Computed values

Within HSE06 ΔSCF on r2SCAN+rVV10 geometries, a C atom (in C2H4O; bonded to H, O and C, and to C of the surface) of reacted MeCHO (turned into C3H7O (with CH3 from the slab, on Si)) on amorphous SiO<sub>2</sub> with a surface Si-CH<sub>3</sub> density of 4.1 nm⁻² (coverage 0.69 × 10¹⁴ cm⁻²) (remark: not checked against measurements; one small patch, and a learned potential made the glass; other products may be lower) is found to have a core-level C 1s binding-energy shift (relative to C bonded to H, O and C in gaseous MeCHO) of -2.86 eV.

Within r2SCAN ΔSCF on r2SCAN+rVV10 geometries, a C atom (in C4H10Ga; bonded to 2 H, C and Ga; C-C 1.53 Å, C-Ga 1.96 Å) of reacted GaEt3 (split into C4H10Ga (on O) and C2H5 (on Ga)) on bare non-crystalline InGaZnO<sub>4</sub> (coverage 0.86 × 10¹⁴ cm⁻²) (remark: not checked against measurements; one small patch, and a learned potential made the glass; other products may be lower) is found to have a core-level C 1s binding-energy shift (relative to C bonded to 2 H, C and Ga in gaseous GaEt3) of -0.46 eV, an initial-state part of the C 1s shift (relative to C bonded to 2 H, C and Ga in gaseous GaEt3) of 0.61 eV and a final-state (screening) part of the C 1s shift (relative to C bonded to 2 H, C and Ga in gaseous GaEt3) of -1.07 eV.